DFT results

Calculations on a single N adatom on the Ir(100) surface with r2SCAN+rVV10 yield a shortest distance to an Ir atom at the transition state of the lowest-barrier hop of 1.87 Å, a height h at the TS of the most favorable hop, above the top atom of the clean surface of 1.20 Å, a q_Bader at the saddle point of the easiest hop of -0.72 e and a magnitude of the adatom's Hirshfeld magnetic moment (spin only) at the easiest hop's transition state of 0.00 Bohr magnetons.